First-principles data

compound; space group; case; functional; remark; applied uniaxial stress (σ > 0 for tension) [GPa]
tetragonal BaPbZr₂O₆; No. 123; -4.5% strain applied along the [110] axis; LDA; -; -10.60
monoclinic PtNi₄Zn₅; No. 12; +3% strain applied along the [100] axis; PBE; -; 3.299
orthorhombic Sr₂HfTiO₆; No. 38; -4.5% strain applied along the [010] axis; PBEsol; -; -11.43
CuGaBr4; C2/m; +1% uniaxial strain along [010], other dimensions held; PBE+D3(BJ); doubtful; 0.451
trigonal Ge₅Sn₃; No. 156; -1.2% strain applied along the [0001] axis; PBE; -; -1.214
rhombohedral LaYAl₂O₆; No. 155; +3.6% axial strain along [112̄0] at fixed cross-section; PET-MAD-S 1.6+D3(BJ) (machine-learned potential); -; 11.69
Ge2TeSe; Pmc21; -1.2% uniaxial strain along [100]; rev-vdW-DF2; -; -0.514
orthorhombic GeSi₂O₆; No. 21; +3% axial strain along [001] at fixed cross-section; PBEsol; -; 4.962
MgCd4O5; Cm; +2% uniaxial strain along [010], other dimensions held; PBEsol; -; 2.755
Cs3CuO; P63/mmc; +0.5% uniaxial strain along [1-100]; PBEsol; doubtful; 0.062
wurtzite zinc sulfide; -; +1.5% strain applied along the [0001] axis; rev-vdW-DF2; -; 1.550
chalcopyrite copper indium diselenide; No. 122; -2% strain applied along the [001] axis; PBE; doubtful; -0.693
orthorhombic CaZn₂Cu₃; No. 65; +3% axial strain along [100] at fixed cross-section; PW91; -; 3.709
tetragonal Ba₂ZrPbO₆; No. 123; +2% axial strain along [001] at fixed cross-section; PBEsol; -; 4.878
Y2Pd2Pb; P4/mbm; +0.5% uniaxial strain along [001]; PBEsol; -; 0.385
cubic PtPdSi; No. 216; +3% strain applied along the [001] axis; LDA; -; -0.835